Computed values

Calculations on p-toluidine adsorbed on amorphous SiO2 with 4.1 OH per nm² (1.45 nm² cell) with r2SCAN+rVV10 (remark: one patch of a glass that a learned potential made; the slab has a lower form) yield a shortest N–H distance between the molecule and the surface (N in the molecule, H in the surface) of 1.78 Å and a Q_Bader(adsorbate) of 0.10 e.
Calculations on a single Cl-for-O substitution in a low-density model of amorphous InGaZnO4 at 4.75 g/cm³ (O position, pre-defect bond distances (Å): 1.88 (Ga), 2.10 (In), 2.22 (In), 2.48 (Zn), E_C − E_F = 0, ref. ½Cl2 and ½O2) with DD-PBE0 (remark: a learned potential made the glass; not checked against measurements; one site in one model; may include the glass's own relaxation; includes a lasting rearrangement of the glass) yield a formation energy at charge -1 of 1.43 eV.
Calculations on a surface Hf atom (bonded to 6 O, and to Cl of the adsorbate; 0.9 Å below the adsorbate-free surface's top heavy atom; one of 2 alike) beside intact adsorbed SiCl4 on HfO2(-111) (monoclinic, clean surface) (surface coverage 0.76 nm⁻²) with r2SCAN on r2SCAN+rVV10 geometries (remark: at best metastable, as a reacted form is lower) yield a Bader effective charge of hafnium in the ground state of 2.65 e and a Bader charge of Hf with the core hole (hole charge included) of 2.77 e.